Formula, Symmetry, System, Functional, Result
Ni2Al3, P-3m1, "N trapped at a vacancy of Al, the lowest of the inequivalent Al sites, N next to 4 Al, one Ni atom moved from its own site to a site of Al", r²SCAN, vibrational energy ħω of N in the fixed host (lowest of three modes) 53 meV; vibrational energy ħω of N in the fixed host (middle of three modes) 53 meV; vibrational energy ħω of N in the fixed host (highest of three modes) 78 meV
TaSi2, "P6222, hexagonal", "N interstitial migration, highest TS for 2D diffusion in the (001) plane, N coordination: 1 Si + 2 Ta", r²SCAN, vibrational energy ħω of N in the fixed host (lower of two modes across the path) 84 meV; vibrational energy ħω of N in the fixed host (higher of two modes across the path) 87 meV
NiSi2, "Fm-3m, cubic", "N interstitial migration, at the highest-energy saddle point for 3D diffusion, N coordinated by 2 Si and 2 Ni", r²SCAN, vibrational energy ħω of N in the fixed host (lower of two modes across the path) 22 meV; vibrational energy ħω of N in the fixed host (higher of two modes across the path) 131 meV